Computed values

hexagonal WSi2, chromium atom occupying a tungsten lattice site (CrW), sublattice concentration 1/9 / hybrid DFT (HSE06) / energy of substitution: 0.9 eV
CsLiMgS2 (#12), phosphorus atom occupying a sulfur lattice site (PS) (5-fold site), sublattice concentration 1/12 / PBEsol+D3(BJ) (remark: doubtful: it includes the strain energy of another functional's geometry) / energy of substitution: 3.6 eV
Bi2TeO5 (Aem2), P substituting for Bi (3-fold site), 1 in 8 / HSE06+D3(BJ) / energy of substitution: -1.1 eV
SnGe5Si8 (#44), arsenic atom occupying a germanium lattice site (AsGe) (site 3 of 5), sublattice concentration 1/10 / DFT (LDA) (remark: doubtful: it includes the strain energy of another functional's geometry) / energy of substitution: 0.5 eV
Sc3GaCN (#164), cadmium atom occupying a gallium lattice site (CdGa), sublattice concentration 1/6 / DFT-PBEsol / energy of substitution: 0.5 eV
CuAl2-type Ta2Ni, aluminum atom occupying a nickel lattice site (AlNi), sublattice concentration 1/8 / DFT (r2SCAN) / energy of substitution: 0.4 eV
Cu2ZnSiSTe3 (#8), antimony atom occupying a tellurium lattice site (SbTe) (site 1 of 2), sublattice concentration 1/12 / r²SCAN+D3(BJ)-ATM / energy of substitution: 1.0 eV
ScSCl (#59), zirconium atom occupying a scandium lattice site (ZrSc), sublattice concentration 1/8 / MACE-MPA-0+D3(BJ) (machine-learned potential) / energy of substitution: 0.9 eV